Simulation summary

CoGa2 [Fddd] was studied in HSE06 hybrid DFT, where its density of states within about 0.4 eV of the Fermi level equals 0.351 states/eV per atom.